DFT results

formula; case; theory; remark; mean phonon scattering rate at 0.5 THz due solely to defect-induced IFC changes [ns⁻¹]; mean phonon scattering rate at 1 THz due solely to defect-induced IFC changes [ns⁻¹]
zincite (ZnO); Mn_{Zn} center, defect charge +1, spin moment 4 μB, concentration 1·10²⁰ cm⁻³, neglecting scattering by free electrons and holes; PBEsol (partly with r2SCAN force constants) + T-matrix and Boltzmann transport; "the same calculation in r2SCAN missed its lab check on dopants that give free carriers; the defect's scattering is probably a little low; leaves out scattering by the defect's spin or reorientation; from a small supercell, whose images affect the defect strongly; the longest shear waves are probably too slow; sensitive to a small gap between the defect's levels"; 0.060; 0.78